Computed values

amorphous 4:1:1 indium-gallium-zinc oxide, In atom (bonded to 6 O; 3.84 Å from the defect) at an O vacancy holding one H (charge -1; as H on metal; the missing O was bonded to 2 In and 1 Ga; nearest metals In at 1.7 Å, In at 1.8 Å, In at 2.1 Å, In at 3.0 Å and In at 3.6 Å)
functional: r2SCAN
remark: not checked against measurements; a learned potential made the glass; it may ionize in a larger cell; metals trap two of the electrons, and in HSE06 such forms are almost never as stable as charge +1; without the cell's charged background, about 0.2 eV higher per unit of positive charge; with the core hole its sign may differ
initial-state In 1s binding energy relative to the average for indium in the defect-free film: -0.14 eV
In 1s binding energy shift in the initial-state approximation, relative to the same atom without the defect: -0.01 eV

free-standing α-Al$_2$O$_3$(0001) slab (corundum, R-3c) with 12 cation layers, indices defined for lattice constants 4.8, 4.8, 13.0 Å, nothing adsorbed
functional: r2SCAN on r2SCAN+rVV10 geometries
remark: not checked against measurements
surface energy (mean of both faces): 1.92 J/m^2
energy relative to the bulk α (corundum, R-3c) phase: 194.7 meV per cation
vacuum-level difference ΔE$_{vac}$ between the two sides (absolute value): 0.00 eV

3.12 cat.% La + 3.12 cat.% Sc co-doped tetragonal HfO$_2$ (P42/nmc) with compensating O vacancies on 1.56% of O sites, stress-free, Hf$_{30}$LaScO$_{63}$ SQS supercell, one configuration
functional: r2SCAN
remark: the same calculation in r2SCAN+rVV10 missed its lab check; the tetragonal cell is distorted, and is tetragonal only on average
mean static dielectric constant at fixed strain: 31.0
minimum principal value of the static relative permittivity tensor at fixed strain: 24.3
intermediate principal clamped static permittivity ε^S: 32.5
highest principal component of the static clamped-strain permittivity: 36.3

gaseous dimethoxydimethylsilane (SiMe2(OMe)2), O atom (bonded to C and Si; one of 2 alike), free gas-phase molecule
functional: r2SCAN on r2SCAN+rVV10 geometries
Bader atomic charge q(O) in the electronic ground state: -1.39 e
QTAIM charge of O in the presence of the core hole, including the hole's charge: -0.78 e

one Ni atom on free-standing monolayer 1H-TaS2 with one Ta vacancy, at the transition state for passing through
functional: rev-vdW-DF2
distance from the sheet's mid-plane: 0.00 Å
atoms-in-molecules (AIM) charge on Ni: 0.47 e
Ni magnetic moment (Hirshfeld): 0.00 μ_B
total magnetization: 0 μ_B
shortest Ni–S interatomic distance: 2.28 Å
shortest Ni–Ta interatomic distance: 3.00 Å

reaction Rh(EtCp)(cod)(g) + 15 HCOOH(g) → Rh(s) + 30 CO(g) + 51/2 H2(g), cod: 1,5-cyclooctadiene
functional: optB88-vdW//rev-vdW-DF2
remark: this method missed its lab check, putting depositions too far uphill
ΔE$_{rxn}$ (electronic): 35.38 eV
ΔG$_{rxn}$ (200 °C, each gas at 1 bar): 2.37 eV
ΔG$_{rxn}$ (300 °C, each gas at 1 bar): -3.12 eV
ΔG$_{rxn}$ (400 °C, each gas at 1 bar): -8.65 eV

a regular In-O bond near the interface of amorphous SiO2 on amorphous InGaZnO4, 1.8 Å into the amorphous InGaZnO4 from interface 1, total charge 0, reaction: among the atoms of In-O + HF, a step that breaks In-O, In-O, Zn-O, Zn-F, Zn-O and O-H and forms In-O, In-F, Zn-O, Zn-O and O-H
functional: HISS
remark: one path at one site in one model; may include a change elsewhere in the stack; not checked against measurements
formation energy of the initial state from the neutral site and gas-phase HF: -0.15 eV
final-state energy, E$_{FS}$, with the bare neutral site and HF in the gas phase as the energy zero: -0.34 eV

glassy InGaZnO$_4$, Zn atom (bonded to 4 O; 3.46 Å from the defect) at an O vacancy (charge +2; the missing O was bonded to 2 Ga and 1 Zn; nearest metals Ga at 2.3 Å, Zn at 2.4 Å, Ga at 2.4 Å, Ga at 3.1 Å and In at 3.5 Å)
functional: HSE06 on r2SCAN geometries
remark: such values missed their lab check; a learned potential made the glass
⁶⁷Zn C_Q: 20.3 MHz

TiAl (space group P4/mmm, No. 123), freestanding nanowire (growth direction [110], diameter 0.76 nm), indices of the four-atom cell, 8 atoms per repeat, as Al4Ti4
functional: PBEsol on rescaled r2SCAN geometries
remark: this method missed its lab check on elements' work functions
WF: 4.11 eV

gas-phase dissociative electron attachment e⁻ + iPr-amd → CH3CHNC(CH3)NCH(CH3)2⁻ + CH3, parent molecule: the neutral radical of the N,N'-diisopropylacetamidinato ligand
functional: B2GP-PLYP-D3(BJ)//ωB97X-D3(BJ)
remark: not checked against measurements
E$_{th}$ (thermochemical, 0 K): 0.92 eV

wurtzite AlN, P dopant on an Al site, charge state -2, P relaxed off-center
functional: r2SCAN
distance of the phosphorus atom from its nominal lattice position: 0.59 Å

hydroxylated monoclinic HfO2(-111), with 2.3 terminal OH and 2.3 bridging OH per nm², band of the torsion of OH bonded to Hf (mixed with the bend of OH bonded to Hf; the higher in wavenumber of 2 such; one mode per cell) at the reacting site after the step O-H* + HfI4 → O-HfI3* + HI, 1.3 nm² cell
functional: r2SCAN+rVV10
remark: not checked against measurements; the product may have lower forms
infrared band strength per cell for out-of-plane polarisation: 9.3 km/mol

free-standing (110) slab of tetragonal (P42/nmc) Hf$_{0.5}$Zr$_{0.5}$O$_2$ with 6 cation layers, top and bottom each with 2 extra O as peroxide per 26 Å² cell, alternating atomic layers of Hf and Zr, (hkl) in the 3.6 × 3.6 × 5.2 Å setting
functional: r2SCAN+rVV10
remark: not checked against measurements; only metastable; rough
ΔE(S→T): 3.6 eV

gas-phase reaction InHCl2 → InCl2 + H
functional: a collision-limit estimate on ωB97M(2)//PBE0-D3(BJ)
remark: not checked against measurements
log10 k$_∞$ (s⁻¹), upper bound, 200 °C: -14.9
log10 k$_∞$ (s⁻¹), upper bound, 300 °C: -9.4
log10 k$_∞$ (s⁻¹), upper bound, 400 °C: -5.6

gas-phase dissociative ionization e⁻ + MgMe → Mg⁺ + CH3 + 2 e⁻
functional: CCSD(T)//ωB97X-D3(BJ)
remark: not checked against measurements
E$_{th}$ (thermochemical, 0 K): 8.64 eV

a-SiO$_2$ terminated by OH at an areal density of 4.1 nm⁻², band of the antisymmetric Si-O stretch of O bonded to two Si (mixed with the rock of CH3 bonded to N; one mode per cell) at the reacting site after the step O-H* + SiMe3(NMe2) → O-SiMe2(NMe2)* + CH4, 1.5 nm² surface cell
functional: rev-vdW-DF2
remark: one small patch, and a learned potential made the glass; the product may have lower forms
⟨d⟩ of the stretching bonds: 1.633 Å

tetragonal (P42/nmc) HfO2 with Zr on 25% of the cation sites, with the dopants filling adjacent cation planes in turn, normal to the polar phase's b axis, stress-free, Hf24Zr8O64 cell
functional: r2SCAN
remark: the same calculation in r2SCAN+rVV10 missed its lab check; functionals disagree widely
mean static dielectric constant at fixed strain: 95.3
minimum principal value of the static relative permittivity tensor at fixed strain: 17.2
intermediate principal clamped static permittivity ε^S: 129.7
highest principal component of the static clamped-strain permittivity: 139.2

lacunar spinel GaNb$_4$S$_8$, r2SCAN-relaxed structure
functional: PBEsol + Boltzmann transport with a constant mean free path
remark: the same calculation in r2SCAN missed its lab check
ordinary Hall effect (OHE) coefficient at 295 K (weak field, negative for electrons): -9.39 ×10⁻¹⁰ m³/C

Cu2O(100) with 5.6 bridging OH per nm² (a model of copper's native oxide), carrying the product of O-H* + Ru(PhEt)(Et-chd) → O-Ru(PhEt)(Et-chd·H)*, H2 adsorbed, 1.43 nm² cell
functional: rev-vdW-DF2//r2SCAN+rVV10
remark: not checked against measurements
energy of molecular adsorption, with negative values meaning bound: -0.09 eV

the gas-phase abstraction SiH3N(CH3)2 + H → SiH3N(CH2)(CH3) + H2
functional: ωB97M-V//ωB97X-D3(BJ)
Eckart tunnelling factor κ at 100 °C for the highest TS: 2.7
Eckart tunnelling factor κ at 200 °C for the highest TS: 1.9
Eckart tunnelling factor κ at 300 °C for the highest TS: 1.5
Eckart tunnelling factor κ at 400 °C for the highest TS: 1.4

zinc-blende AlAs (space group F-43m), vacancy of As next to interstitial H, in its lowest form at each charge
functional: HSE06
remark: it may have changed its form; not checked against measurements
formation energy relative to the unstrained crystal at -2% biaxial strain in the (001) plane, most stable orientation, defect charge +2, Fermi energy at the valence band edge: 53 meV

SiC (space group P6$_3$mc, No. 186), single Shockley stacking fault (1SSF) (4,2) on the (0001) plane, 6H structure, Zhdanov numbers read going to the Si-terminated face, +3% strain perpendicular to the plane (tension positive), mechanical work at that constant stress taken into account
functional: HSE06 on r2SCAN geometries
electron potential-energy step across the fault, towards the cation face: 0.000 eV

gas-phase reaction GaH2(NiPr2) → GaH2 + NiPr2
functional: PBE0-D3(BJ)
Ga-N bond distance to the departing ligand in the reactant complex: 1.814 Å
Σ(Wiberg-Mayer bond orders) to the leaving ligand: 1.10
relaxed force constant of the bond that breaks: 365 N/m
net charge on the dissociating ligand in the undissociated reactant from Bader analysis: -0.51 e
electronic bond dissociation energy without fragment relaxation: 349 kJ/mol

the reactant complex of the gas-phase protolysis Co(tmeda)Cl2 + N2H4 → Co(NH2NH)(tmeda)Cl + HCl, quartet; tmeda: tetramethylethylenediamine
functional: ωB97X-D3(BJ)
hydrogen–chlorine distance for the bond that the reaction forms: 2.45 Å
H-Cl Mayer bond order (bond formed by the reaction): 0.07